- C26H20N2O4Te4 (space group C2/c): r2SCAN+D3(BJ) (remark: without LO-TO splitting) top zone-centre optical mode 3166 cm^-1
- C10HgMn2O10 (space group P-1), under biaxial strain of +1.5% in the (010) plane: rVV10 (remark: without LO-TO splitting) top zone-centre optical mode 2047 cm^-1
- B2NSb, two-dimensional crystal: r2SCAN meta-GGA (remark: without LO-TO splitting) top zone-centre optical mode 1129 cm^-1
- Al4Ni2PtHf (space group R3m): SevenNet-0 (machine-learned potential) (remark: without LO-TO splitting) top zone-centre optical mode 339 cm^-1
- Co8Ir (space group I4/mmm): DFT (PBEsol) (remark: without LO-TO splitting) top zone-centre optical mode 285 cm^-1
- AlLiCs2H6 (space group Fm-3m): DFT (PBEsol) (remark: without LO-TO splitting) top zone-centre optical mode 1339 cm^-1
- Au4Ge (space group P4/nbm): PET-OMAD-S (machine-learned potential) (remark: without LO-TO splitting) top zone-centre optical mode 171 cm^-1
- Ca2LaPt2PdPb3 (space group Amm2): PET-OMat-S (machine-learned potential) (remark: without LO-TO splitting) top zone-centre optical mode 175 cm^-1
- VAg3SSe3 (space group R3m): HSE12s (remark: without LO-TO splitting) top zone-centre optical mode 427 cm^-1
- BaBi2 (space group C2/m): DFT (PBEsol) (remark: without LO-TO splitting) top zone-centre optical mode 103 cm^-1
- InWN3 (space group Pmc21): PET-MAD-S 1.6 (machine-learned potential) (remark: without LO-TO splitting) top zone-centre optical mode 924 cm^-1
- Ca5Te4Se (space group C2/m): SevenNet-l3i5 (machine-learned potential) (remark: without LO-TO splitting) top zone-centre optical mode 190 cm^-1
- Ag3Cu (space group Pm-3m): DFT-LDA (remark: without LO-TO splitting) top zone-centre optical mode 202 cm^-1
- Sr2GeTe4 (space group P21/m): DFT (PBEsol) (remark: without LO-TO splitting) top zone-centre optical mode 230 cm^-1
- In2Cu5 (space group Cccm): DFT (PBEsol) (remark: without LO-TO splitting) top zone-centre optical mode 234 cm^-1
- Zn4CdMg2O7 (space group R3m): MACE-MPA-0 (machine-learned potential) (remark: without LO-TO splitting) top zone-centre optical mode 560 cm^-1
- WTiS3Se (space group P3m1): GFN1-xTB (tight binding) (remark: doubtful: it relaxed to a cell whose proportions differ from the given one's by over 8%; without LO-TO splitting) top zone-centre optical mode 411 cm^-1
- InGa3As3Bi (space group R3m): MACE-MPA-0 (machine-learned potential) (remark: without LO-TO splitting) top zone-centre optical mode 239 cm^-1
- Ta3Co7RuAl (space group P3m1): PET-OMat-S (machine-learned potential) (remark: without LO-TO splitting) top zone-centre optical mode 369 cm^-1
- PdYSi (space group P63/mmc): r2SCAN meta-GGA (remark: doubtful: it relaxed to a cell whose proportions differ from the given one's by over 8%; without LO-TO splitting) top zone-centre optical mode 341 cm^-1
- ZnHg2Cd2Se5 (space group I-4m2): PET-OMAD-S (machine-learned potential) (remark: without LO-TO splitting) top zone-centre optical mode 203 cm^-1
- Ni2La3C6 (space group I4/mmm): PET-MAD-S 1.6 (machine-learned potential) (remark: without LO-TO splitting) top zone-centre optical mode 572 cm^-1
- Ag7Pt (space group Fm-3m): MACE-MPA-0 (machine-learned potential) (remark: without LO-TO splitting) top zone-centre optical mode 161 cm^-1
- AlZnHf2 (space group Amm2): MACE-MPA-0 (machine-learned potential) (remark: without LO-TO splitting) top zone-centre optical mode 282 cm^-1